Relaxed structures from a DFT study of CH3CO adsorbed on Al-terminated NiAl(100)

They can include metastable forms and reference structures, such as a clean host or a free molecule. Learned potentials proposed many of the starting structures, and made any amorphous part.

A slab (Al48C2H3Ni36O), relaxed in rev-vdW-DF2 with the first 48 atoms held:
90
Lattice="10.3862 0 0 -3.9947 9.5872 0 0 0 25" pbc="T T F"
Al 1.997 0.4 6
Al 5.992 1.198 6
Al -0.399 1.997 6
Al 3.595 2.796 6
Al 7.59 3.595 6
Al 1.198 4.394 6
Al 5.193 5.193 6
Al -1.198 5.992 6
Al 2.796 6.791 6
Al 6.791 7.59 6
Al 0.399 8.389 6
Al 4.394 9.188 6
Ni 0 0 7.44
Ni 3.995 0.799 7.44
Ni 7.989 1.598 7.44
Ni 1.598 2.397 7.44
Ni 5.593 3.196 7.44
Ni -0.799 3.995 7.44
Ni 3.196 4.794 7.44
Ni 7.19 5.593 7.44
Ni 0.799 6.392 7.44
Ni 4.794 7.19 7.44
Ni -1.598 7.989 7.44
Ni 2.397 8.788 7.44
Al 1.997 0.4 8.881
Al 5.992 1.198 8.881
Al -0.399 1.997 8.881
Al 3.595 2.796 8.881
Al 7.59 3.595 8.881
Al 1.198 4.394 8.881
Al 5.193 5.193 8.881
Al -1.198 5.992 8.881
Al 2.796 6.791 8.881
Al 6.791 7.59 8.881
Al 0.399 8.389 8.881
Al 4.394 9.188 8.881
Ni 0 0 10.321
Ni 3.995 0.799 10.321
Ni 7.989 1.598 10.321
Ni 1.598 2.397 10.321
Ni 5.593 3.196 10.321
Ni -0.799 3.995 10.321
Ni 3.196 4.794 10.321
Ni 7.19 5.593 10.321
Ni 0.799 6.392 10.321
Ni 4.794 7.19 10.321
Ni -1.598 7.989 10.321
Ni 2.397 8.788 10.321
Al 2.041 0.403 11.763
Al 5.964 1.196 11.791
Al -0.412 2.032 11.754
Al 3.569 2.782 11.778
Al 7.582 3.622 11.791
Al 1.188 4.366 11.785
Al 5.197 5.223 11.778
Al -1.187 5.964 11.794
Al 2.818 6.811 11.785
Al 6.804 7.548 11.763
Al 0.43 8.389 11.794
Al 4.357 9.186 11.754
Ni -3.985 9.58 12.962
Ni 7.976 1.607 13.215
Ni 5.529 3.239 13.182
Ni 3.189 4.799 13.226
Ni 0.864 6.347 13.221
Ni -1.588 7.983 13.197
Ni 1.545 2.313 13.32
Ni 4.85 7.272 13.321
Ni 3.975 0.773 13.359
Ni -0.833 3.956 13.378
Ni 7.207 5.62 13.359
Ni 2.419 8.835 13.377
Al 5.984 1.278 14.643
Al -0.427 1.899 14.626
Al 3.57 2.811 14.618
Al 7.514 3.571 14.644
Al 1.215 4.357 14.628
Al 5.17 5.212 14.619
Al -1.144 6.021 14.635
Al 2.836 6.79 14.628
Al 0.394 8.328 14.635
Al 4.473 9.252 14.626
Al 1.954 0.332 14.691
Al 6.837 7.654 14.69
O 9.655 0.487 15.852
C -3.446 9.22 16.031
C -3.222 9.072 17.513
H -2.318 8.468 17.693
H 0.914 0.462 18.009
H 6.316 8.567 18.009

A slab (Al48C2H3Ni36O), relaxed in rev-vdW-DF2 with the first 48 atoms held:
90
Lattice="10.3862 0 0 -3.9947 9.5872 0 0 0 25" pbc="T T F"
Al 1.997 0.4 6
Al 5.992 1.198 6
Al -0.399 1.997 6
Al 3.595 2.796 6
Al 7.59 3.595 6
Al 1.198 4.394 6
Al 5.193 5.193 6
Al -1.198 5.992 6
Al 2.796 6.791 6
Al 6.791 7.59 6
Al 0.399 8.389 6
Al 4.394 9.188 6
Ni 0 0 7.44
Ni 3.995 0.799 7.44
Ni 7.989 1.598 7.44
Ni 1.598 2.397 7.44
Ni 5.593 3.196 7.44
Ni -0.799 3.995 7.44
Ni 3.196 4.794 7.44
Ni 7.19 5.593 7.44
Ni 0.799 6.392 7.44
Ni 4.794 7.19 7.44
Ni -1.598 7.989 7.44
Ni 2.397 8.788 7.44
Al 1.997 0.4 8.881
Al 5.992 1.198 8.881
Al -0.399 1.997 8.881
Al 3.595 2.796 8.881
Al 7.59 3.595 8.881
Al 1.198 4.394 8.881
Al 5.193 5.193 8.881
Al -1.198 5.992 8.881
Al 2.796 6.791 8.881
Al 6.791 7.59 8.881
Al 0.399 8.389 8.881
Al 4.394 9.188 8.881
Ni 0 0 10.321
Ni 3.995 0.799 10.321
Ni 7.989 1.598 10.321
Ni 1.598 2.397 10.321
Ni 5.593 3.196 10.321
Ni -0.799 3.995 10.321
Ni 3.196 4.794 10.321
Ni 7.19 5.593 10.321
Ni 0.799 6.392 10.321
Ni 4.794 7.19 10.321
Ni -1.598 7.989 10.321
Ni 2.397 8.788 10.321
Al 5.984 1.203 11.741
Al 4.414 9.173 11.748
Al 1.996 0.393 11.792
Al -0.39 2.003 11.767
Al 3.596 2.798 11.781
Al 7.593 3.609 11.767
Al 1.209 4.387 11.767
Al 5.199 5.197 11.792
Al -1.226 6.008 11.768
Al 2.795 6.781 11.768
Al 6.791 7.588 11.803
Al 0.386 8.385 11.765
Ni 4.018 0.791 13.228
Ni 7.98 1.568 13.161
Ni 5.619 3.178 13.228
Ni -0.775 4.041 13.214
Ni 0.76 6.36 13.201
Ni 2.42 8.805 13.165
Ni 10.37 0.035 13.265
Ni 1.597 2.416 13.301
Ni 3.178 4.791 13.295
Ni 4.749 7.189 13.271
Ni 7.204 5.585 13.361
Ni -1.587 7.973 13.362
Al 2.008 0.416 14.631
Al 6.015 1.183 14.607
Al -0.449 2.033 14.609
Al 3.64 2.772 14.626
Al 7.618 3.531 14.594
Al 5.178 5.174 14.634
Al 2.734 6.818 14.619
Al 6.744 7.618 14.629
Al 0.465 8.395 14.587
Al 4.371 9.202 14.613
Al 1.22 4.386 14.689
Al -1.192 5.983 14.681
O -0.613 5.639 16.428
C 0.486 4.946 16.487
H 2.039 4.379 17.868
C 0.977 4.657 17.866
H 0.403 3.799 18.264
H 0.794 5.51 18.539
